Calculated properties

## amorphous InGaZnO4, Ga atom (bonded to 5 O; 3.00 Å from the defect) at interstitial H (charge -1; as H on metal; nearest metals Zn at 1.7 Å, In at 2.1 Å, Zn at 2.9 Å, Ga at 3.0 Å and In at 3.2 Å)
r²SCAN results
remark: such values missed their lab check; a learned potential made the glass; usually not the lowest form at this charge; includes a lasting rearrangement of the glass
⁷¹Ga C_Q: 7.7 MHz
asymmetry parameter η of the electric field gradient tensor: 0.51

## Ca-doped polar orthorhombic Hf0.5Zr0.5O2 (Pca2₁) with Ca on 3.12% of cation sites and charge-compensating vacancies on 1.56% of O sites, biaxially strained (-2%) (001) film, single Zr16Hf15CaO63 SQS, coherent polarization reversal, O-crossing path through Pbcm (cation planes traversed)
r2SCAN+rVV10 results
transition-state volume per cation: 32.55 Å³
theoretical band gap (at the transition state): 3.76 eV

## beta-Si3N4, Si-site C, charge -3, spin 1/2, about C1 symmetry, nucleus: Si with 4 N at 1.73 to 1.77 Å, 3.03 Å from the atom with the most spin
HSE results
remark: this charge is never the stable one; the isotropic part lacks core polarization
isotropic part of the ²⁹Si hyperfine tensor: -18.3 MHz
axial component b of the ²⁹Si hyperfine tensor (A∥ = a + 2b): -2.63 MHz

## amorphous 10:1:1 indium-gallium-zinc oxide, O atom (bonded to 4 In at 2.14 to 2.24 Å), defect-free quenched configuration #2
LAK on r2SCAN geometries results
remark: such values missed their lab check; a learned potential made the glass
NQCC C_Q for ¹⁷O: -2.43 MHz

## InF3 (01-12) surface, reaction In* + 3 F* + 2 HI(g) → In vacancy + InFI2(g) + 2 HF(g) at a top In atom (originally bonded to 6 F), 1.17 nm² surface cell
ωB97M-V//r2SCAN+rVV10 results
remark: r2SCAN+rVV10 missed its lab check on which materials etch
net reaction energy per atom removed: 2.87 eV

## Mg at the coincidence interface of Al(111) with Ti-terminated TiN(111), substituting on the most compressed Al site, one solute atom per 0.90 nm², matched at 13:12 surface cells, rotated by 16.1°, TiN strained by -1.7% and -1.7%
r²SCAN results
remark: not checked against measurements; an idealized interface, with no sites tried inside the TiN
segregation energy relative to a substitutional site in bulk Al (negative = favorable segregation): -0.03 eV

## gas-phase formation of Mo(CH3O)Cl3 and HCl from MoCl4 and CH3OH by protonolysis
transition-state theory with Eckart tunneling on ωB97M-V//ωB97X-D3(BJ) results
remark: this method missed its lab check on rates
log10(k∞/k_coll) at 100 °C: -4.1
log10(k∞/k_coll) at 200 °C: -4.1
log10(k∞/k_coll) at 300 °C: -4.1
log10(k∞/k_coll) at 400 °C: -4.1

## solid In(C13H20N2O2)Cl (C13H20N2O2 has SMILES CC([O-])=CC(C)=NCCCN=C(C)C=C(C)[O-]), P-1 phase, molecular solid, 4 formula units in each primitive cell
r2SCAN+rVV10//rev-vdW-DF2 results
remark: the same calculation in rev-vdW-DF2 missed its lab check on differences between like compounds
static-lattice sublimation energy: 160.4 kJ/mol
heat of sublimation at 298 K (approximated as static energy − 2RT): 155.5 kJ/mol